DFT results

- alpha-GaN, substitutional Ba impurity at the Ga site, charge state -1: DFT (PBEsol) (remark: from a small supercell, whose images affect the defect strongly) Ba-N bond length (3 nearest N atoms) 2.39 Å, longitudinal force constant Φ_L(Ba–N) for the 3 N atoms nearest to Ba 7.8 eV/Å², Ba–N distance (4th nearest N atom) 2.46 Å, Ba–N stretching force constant for the 4th nearest N atom 6.2 eV/Å²